DFT results

Al2TeSe (Ima2) / TM / electronic density of states near the Fermi level (within about 0.4 eV) 0.090 states/eV per atom
La2InO2 (I4/mmm) / HSEsol / cell volume per atom 23.9 Å³ per atom
Co2S3 (R-3c) / PBEsol+DMFT / maximum long-time d-shell magnetic moment in the paramagnetic phase 0.077 μB / largest equal-time local magnetic moment of any d shell 1.324 μB / m*/m_band 1.214
W2Mo2P5As3 (Cm), at 3 GPa / r2SCAN / cell length a 15.23 Å / b lattice parameter 3.195 Å / lattice parameter c 10.16 Å / density 8.453 g/cm³ / mean nearest-neighbor separation 2.320 Å / shortest center-to-vertex distance in the As coordination polyhedron 2.251 Å